Calculated properties

Within r2SCAN with HSE06's shift, a-(In2O3)0.449(GeO2)0.261(SnO2)0.188(ZnO)0.101 (remark: a learned potential made the glass) is found to have a n(633 nm) of 2.053.
Within r2SCAN with HSE06's shift, amorphous In79Sn21 oxide (remark: a learned potential made the glass) is found to have a n(633 nm) of 2.141.